## RuIr3 in P63/mmc, (0001) surface, 10.9 Å film
LDA results
remark: doubtful: it includes the strain energy of another functional's geometry
specific surface energy: 2.87 J m⁻²

## Mg2GeSe4 in I-42m, (101) surface, 10.5 Å film
PET-OMat-S (machine-learned potential) results
specific surface energy: 0.26 J m⁻²

## ZnTa2O6 in Imm2, (100) surface, 5.6 Å film
PBEsol results
specific surface energy: 0.82 J m⁻²

## Cu₄Mo in No. 139, (110) surface plane, 3.6 Å film
r2SCAN results
specific surface energy: 1.90 J m⁻²

## SnTe2 in P-3m1, (11-20) surface, 10.7 Å film
PBEsol results
specific surface energy: 0.40 J m⁻²

## PdIrSi₂ in No. 11, (110) surface plane, 8.8 Å film
HISS results
remark: doubtful: it includes the strain energy of another functional's geometry
specific surface energy: 2.10 J m⁻²

## GaAl4PAs4 in Imm2, (010) surface, 10.0 Å film
SevenNet-0 (machine-learned potential) results
specific surface energy: 0.62 J m⁻²

## ScSeS in No. 12, (001) surface plane, 15.1 Å film
PBEsol results
specific surface energy: 0.38 J m⁻²

## Al₅PSb₄ in No. 82, (100) surface plane, 9.5 Å film
SevenNet-0 (machine-learned potential) results
specific surface energy: 0.68 J m⁻²

## Mo₆W₅Ta in No. 71, (001) surface plane, 6.7 Å film
r2SCAN+SOC results
remark: doubtful: it includes the strain energy of another functional's geometry
specific surface energy: 3.38 J m⁻²

## TiAl₂PbO₆ in No. 15, (001) surface plane, 8.3 Å film
HSE06 results
specific surface energy: 1.02 J m⁻²

## GaRuMg in No. 38, (100) surface plane, 14.7 Å film
HSE06 results
remark: doubtful: it includes the strain energy of another functional's geometry
specific surface energy: 1.39 J m⁻²

## CuNiLa₂O₆ in No. 148, (112̄0) surface plane, 8.2 Å film
HSE06 results
remark: doubtful: it includes the strain energy of another functional's geometry
specific surface energy: 0.85 J m⁻²

## Pd₃Pt₄Ir in No. 139, (100) surface plane, 9.7 Å film
BEEF-vdW results
remark: doubtful: it includes the strain energy of another functional's geometry
specific surface energy: 1.82 J m⁻²

## InGa3N2As2 in P3m1, (11-20) surface, 9.1 Å film
PBEsol results
remark: doubtful: the cells may differ in a second way, such as a distortion that only some of them made, so their differences needn't come from the stated change
specific surface energy: -0.11 J m⁻²

## Ag₂Ca₃ in No. 127, (101) surface plane, 11.4 Å film
LDA results
remark: doubtful: it includes the strain energy of another functional's geometry
specific surface energy: 0.81 J m⁻²

## Cd2ZnTe3 in C2, (100) surface, 6.7 Å film
PET-MAD-S 1.6 (machine-learned potential) results
specific surface energy: 0.33 J m⁻²

## Pb2SSe in Fmmm, (010) surface, 15.0 Å film
PET-MAD-S 1.6 (machine-learned potential) results
specific surface energy: 0.25 J m⁻²

## K2MgGeS4 in I-42m, (100) surface, 7.6 Å film
WC results
remark: doubtful: it includes the strain energy of another functional's geometry
specific surface energy: 0.33 J m⁻²

## L12 PtNi3 in Pm-3m, (311) surface, 6.5 Å film
HSE06 results
remark: doubtful: it includes the strain energy of another functional's geometry
specific surface energy: 1.53 J m⁻²

## GaLiK₂As₂ in No. 64, (110) surface plane, 14.4 Å film
GAM results
remark: doubtful: it includes the strain energy of another functional's geometry
specific surface energy: 0.32 J m⁻²

## LaSr₂F₈ in No. 71, (001) surface plane, 18.2 Å film
vdW-DF3-opt2 results
remark: doubtful: it includes the strain energy of another functional's geometry
specific surface energy: 0.76 J m⁻²

## CdZn2S2Se in R3m, (11-20) surface, 9.8 Å film
r2SCAN results
specific surface energy: 0.32 J m⁻²

## RhPtCu4 in P4/mmm, (110) surface, 5.7 Å film
r2SCAN results
specific surface energy: 1.97 J m⁻²

## CuTiGeSi in No. 129, (100) surface plane, 10.8 Å film
HSE06 results
remark: doubtful: it includes the strain energy of another functional's geometry
specific surface energy: 2.01 J m⁻²

## Zn₃Be₂SSe₄ in No. 119, (100) surface plane, 5.7 Å film
HSE06 results
specific surface energy: 0.43 J m⁻²

## CuLaS₂ in No. 62, (100) surface plane, 21.5 Å film
r2SCAN results
specific surface energy: 0.55 J m⁻²

## SnY₂N in No. 194, (112̄0) surface plane, 8.7 Å film
PBEsol results
specific surface energy: 1.34 J m⁻²

## Co₄FeGe in No. 12, (110) surface plane, 12.6 Å film
r2SCAN results
remark: doubtful: it includes the strain energy of another functional's geometry
specific surface energy: 2.21 J m⁻²

## Rb₅ClI₄ in No. 71, (010) surface plane, 10.8 Å film
PET-OMat-S (machine-learned potential) results
specific surface energy: 0.07 J m⁻²

## Mn2Ge in P63/mmc, (10-10) surface, 10.7 Å film
SevenNet-0 (machine-learned potential) results
specific surface energy: 1.46 J m⁻²

## Sn₂Au₃Pd₂ in No. 12, (100) surface plane, 9.2 Å film
PET-OMat-S (machine-learned potential) results
specific surface energy: 0.77 J m⁻²